With r2SCAN meta-GGA, we obtain for Ti on the Pt site in L10 NiPt (1 out of 16) an a-axis lattice constant of 2.701 Å, a c lattice constant of 3.592 Å, an average distance from the dopant site to its 12 nearest neighbors of 2.625 Å and a relative variation of the volume per atom of -0.118 %.
With r2SCAN meta-GGA, we obtain for Li on the Mg site in MgHf₂In₃ [Cmmm, no. 65] (1 out of 6) a DOS within ~0.4 eV of E_F of 0.341 states/eV per atom.
With SevenNet-0 (machine-learned potential), we obtain for a neutral Ni vacancy defect in TaNi₂Al₃ [P4/mmm, no. 123] (vs. pure elements, 24 atoms/cell) a ΔE_f of 1.2 eV.
With MACE-MPA-0 (machine-learned potential), we obtain for the (10-11) surface of Ca4Au2Ge [R-3m] (12.9 Å film) a γ_surf of 0.6 J/m^2.
With GGA-PBEsol, we obtain for Pb on the Si site (5-fold site) in CaCu₄Si₃ [P4/mmm, no. 123] (1 out of 12) a DOS within ~0.4 eV of E_F of 0.344 states/eV per atom.
With r2SCAN meta-GGA, we obtain for Zn on the Ga site in Ta₂GaC MAX phase [P6₃/mmc, no. 194] (1 out of 8) a DOS within ~0.4 eV of E_F of 0.335 states/eV per atom.
Calculations on YLu₂AlN [P4/mmm, no. 123] with r2SCAN meta-GGA yield a DOS within ~0.4 eV of E_F of 0.390 states/eV per atom and a mixing enthalpy with respect to Pm3̄m Y₃AlN and Pm3̄m Lu₃AlN of 6.136 meV atom⁻¹.
With GGA-PBEsol, we obtain for the (010) surface of MgSm2IrO6 [P21/c] (8.4 Å film) a γ_surf of 1.5 J/m^2.
Calculations on the (100) surface of NiAu5 [C2/m] (8.7 Å film) with EAM (force field) yield a γ_surf of 1.1 J/m^2.
Calculations on Ru2CoNiGe4 [Cm] with GGA-PBEsol yield a calculated bandgap energy of 0.0 eV.
Calculations on the (001) surface of CaLaCuTe3 [P21/m] (9.6 Å film) with HSE06 hybrid DFT yield a calculated minimum direct energy gap of 1.532 eV.
Calculations on Hf4Ta4GaSi3 [P2] with GGA-PBEsol yield a v_L (polycrystal) of 5.135 km s⁻¹, a v_t (polycrystal) of 3.059 km s⁻¹ and an elastic-constant Debye temperature T_D of 391.7 K.
Calculations on a (101̄0)-oriented Na₃Sr₃Sb₂Bi surface [P6̄2m, no. 189] (14.2 Å slab) with GGA-PBEsol yield a γ_surf of 0.6 J/m^2.
Calculations on a (001)-oriented Pt₂Ni surface [I4/mmm, no. 139] (5.5 Å slab) with MEAM (force field) yield a γ_surf of 2.0 J/m^2.
Calculations on Li on the Mg site in SrCa₃Mg [Pm3̄m, no. 221] (1 out of 6) with PET-OMat-S (machine-learned potential) yield a substitution energy of 0.2 eV.
Calculations on a (100)-oriented Be₂Zn₃SSe₄ surface [I4̄m2, no. 119] (7.6 Å slab) with r2SCAN+rVV10 yield a γ_surf of 0.6 J/m^2.
With r2SCAN meta-GGA, we obtain for SrMn2Ge2 [Fmmm] a volume of 21 Å³ per atom.
Calculations on HfZrTiNi₄AsP₃ [Pm, no. 6] with r2SCAN meta-GGA yield a mean bond length at the As site for 4-fold coordination of 2.406 Å and a mean bond length at the P site for 4-fold coordination of 2.315 Å.
Calculations on a (112̄0)-oriented CaHgBr₂ surface [R3̄m, no. 166] (6.2 Å slab) with HISS yield a calculated minimum direct energy gap of 4.250 eV.
Calculations on Zn on the Mo site (site 2 of 2) in beta′-MoO₃ (1 out of 8) with r2SCAN meta-GGA yield a net spin magnetic moment per cell of 4 Bohr magnetons and a highest spin moment of any atom of 1.508 Bohr magnetons.
Calculations on the (11-20) surface of Ir7Rh2 [P-31m] (9.4 Å film) with r2SCAN meta-GGA yield a γ_surf of 2.9 J/m^2.
With r2SCAN meta-GGA, we obtain for a (101̄0)-oriented Ga₂AlSb₃ surface [P6₃mc, no. 186] (7.5 Å slab) a γ_surf of 0.5 J/m^2.
With GGA-PBEsol, we obtain for a neutral Sn vacancy (site 1 of 3) in La2Ni3IrSn4 [P-4m2] (30-atom cell) a DOS within ~0.4 eV of E_F of 0.743 states/eV per atom.
Calculations on Rh₂In₉ [P2₁/c, no. 14] with BEEF-vdW yield a DOS within ~0.4 eV of E_F of 0.330 states/eV per atom.
Calculations on a (100)-oriented ordered In₀.₈Ga₀.₂As surface [I4̄, no. 82] (14.2 Å slab) with MACE-MPA-0 (machine-learned potential) yield a γ_surf of 0.7 J/m^2.
Calculations on a neutral In vacancy (site 3 of 4) in In7NP6 [Imm2] (28-atom cell, from the pure elements) with GGA-PBEsol (remark: doubtful) yield a ΔE_f of 4.5 eV.
With PET-MAD-S 1.6 (machine-learned potential), we obtain for a (001)-oriented PtN₂ surface [Pa3̄, no. 205] (4.8 Å slab) (remark: doubtful: the cell's symmetry or starting geometry may have kept it from a lower structure) a γ_surf of 0.0 J/m^2.
With HISS+SOC, we obtain for a (101̄0)-oriented Ba₃Se₂Po surface [P3̄m1, no. 164] (12.3 Å slab) an electron affinity (EA) of 2.5 eV.
With PET-OMat-S (machine-learned potential), we obtain for WSi [P4/nmm, no. 129] a formation enthalpy of -0.3 eV atom⁻¹.
With GGA-PBEsol, we obtain for a (100)-oriented In₂GaPSb₂ surface [I4̄m2, no. 119] (4.4 Å slab) an electron affinity (EA) of 4.0 eV.
Calculations on CaCu₂Au₂Al₈ [C2/m, no. 12] with MACE-MPA-0 (machine-learned potential) yield an elastic-constant Debye temperature T_D of 355.1 K.
With GGA-PBEsol, we obtain for LaFeSn₃ [I4mm, no. 107] a volume of 23 Å³ per atom.